perfect-lattice fcc Cu, pulled normal to (513) at 0 K with the lateral lattice held and no shear, in its smallest cell, which allows no slip, tension positive | r2SCAN | normal stress (at 18% strain) 20.6 GPa | normal stress (at 21% strain) 21.6 GPa | normal stress (at 24% strain) 22.1 GPa | normal stress (at 27% strain) 22.4 GPa | normal stress (at 30% strain) 22.4 GPa | normal stress (at 30.75% strain) 22.3 GPa